Calculated properties

formula	space group	functional	misfit strain for the best simple symmetry-preserving match to hexagonal BN(0001) [%]
YBiTe3	R3m	r²SCAN+D4	1.13